Calculated properties

Calculations on the reaction O-H* + GeCl4 → O-GeCl3* + HCl on amorphous SiO2 with 4.1 OH per nm² (1.45 nm² cell, gas at 10 Pa) with transition-state theory on HSE06-D3(BJ)//r²SCAN+rVV10 (remark: r2SCAN+rVV10 missed its lab check on sticking probabilities; a higher saddle may lie on the way; one patch of a glass that a learned potential made; the adsorbed and transition states count from slightly different forms of the surface; the slab has a lower form) yield an activation energy of the reaction from the adsorbed state, from the local Arrhenius slope at 250 °C of 1.08 eV and a log10 of the forward rate constant from the adsorbed state (s⁻¹) at 250 °C of 1.1. Calculations on C incorporated on the O sublattice in rock salt magnesium oxide (charge +3, spin 1/2, about Cs symmetry, nucleus: Mg with 5 O at 1.96 to 2.15 Å and 1 C at 2.19 Å, 2.19 Å from the atom with the most spin, mean of 2 alike) with HSE (remark: this charge is never the stable one; the isotropic part lacks core polarization) yield a ²⁵Mg A-tensor eigenvalue closest to zero of 0.63 MHz, an intermediate-magnitude principal value of the ²⁵Mg hyperfine tensor of 0.85 MHz and a ²⁵Mg HFC principal component Aii (largest in magnitude) of -1.12 MHz.